{"formula": "non-crystalline SiO2 with 4.1 surface OH groups per square nanometer", "case": "tricarbonyl(trimethylenemethane)ruthenium adsorbed on a full inhibitor layer of butanoic acid (bound by nPrCOOH + OH* → C4H7O2* + H2O; 3.4 per nm²), less one molecule per cell,, 1.45 nm² cell, gas at 10 Pa", "xc": "transition-state theory on r2SCAN+rVV10", "remark": "not checked against measurements; one patch of a glass that a learned potential made; the slab has a lower form; with estimated vibrations", "log₁₀ of the equilibrium fractional surface coverage of the undissociated molecule at 250 °C, reactions excluded": -8.5}
{"formula": "bare W(110)", "case": "(cyclopentadienyl)tris(dimethylamido)hafnium adsorbed on a full inhibitor layer of butanethiol (bound by BuSH → C4H9* + S* + ½ H2; 2.7 per nm²), less one molecule per cell,, 1.48 nm² cell, gas at 10 Pa", "xc": "transition-state theory on rev-vdW-DF2//r2SCAN+rVV10", "remark": "not checked against measurements; with estimated vibrations", "log₁₀ of the equilibrium fractional surface coverage of the undissociated molecule at 250 °C, reactions excluded": -8.4}